When a neutral Sn-on-Au antisite defect in Sn₄AuSb₃ in Pmn2₁ (32-atom cell, μi = μi(pure element)) is calculated with r²SCAN (remark: doubtful: it includes the strain energy of another functional's geometry), the formation energy is 1.35 eV.
We ran r2SCAN+SOC on a neutral Sb-on-As antisite in Ga2Al2AsSb3 in Pmm2 (32-atom cell, from the pure elements) (remark: doubtful: it includes the strain energy of another functional's geometry) and found that its formation energy is 0.49 eV.
We ran r²SCAN on the neutral In vacancy (site 2 of 5) in Ga₂In₅As₇ in R3m (42-atom cell, μi = μi(pure element)) and found that its formation energy is 3.65 eV.
When a neutral Ga vacancy (9-fold site) in YPd6Ga4 in P-6m2 (33-atom cell, from the pure elements) is calculated with GGA-PBEsol, the formation energy is 2.33 eV.
We ran mBEEF on the neutral Cd vacancy (site 3 of 3) in Cd₃MgSe₄ in P3m1 (32-atom cell, μi = μi(pure element)) (remark: doubtful: it includes the strain energy of another functional's geometry) and found that its formation energy is 3.93 eV.
We ran GGA-PBEsol on a neutral As-on-Ga antisite defect (site 2 of 7) in Ga₇As₅Sb₂ in Cm (42-atom cell, μi = μi(pure element)) and found that its formation energy is 1.90 eV.
We ran GGA-PBEsol on a neutral Ni-on-Zr antisite in ZrNiInSe3 in Cmcm (36-atom cell, from the pure elements) and found that its formation energy is 4.20 eV.
We ran r²SCAN on a neutral Ni vacancy (site 2 of 3) in FePt2Ni5 in Cmmm (32-atom cell, from the pure elements) and found that its formation energy is 1.47 eV.
We ran HSE06 on the neutral As vacancy in Ni₂Rh₂AsP in P4mm (24-atom cell, μi = μi(pure element)) (remark: doubtful: it includes the strain energy of another functional's geometry) and found that its formation energy is 4.41 eV.
When the neutral Ni vacancy in NiPt₃Fe₈ in Pmmm (48-atom cell, μi = μi(pure element)) is calculated with r²SCAN, the formation energy is 1.67 eV.
We ran r²SCAN on a neutral Ni-on-Zr antisite defect in NiZr₂AsP in P6₃/mmc (30-atom cell, μi = μi(pure element)) and found that its formation energy is 3.17 eV.
When the neutral Ni vacancy in AlNiSc₂ in Pmm2 (32-atom cell, μi = μi(pure element)) is calculated with PET-OMat-S (machine-learned potential), the formation energy is 1.66 eV.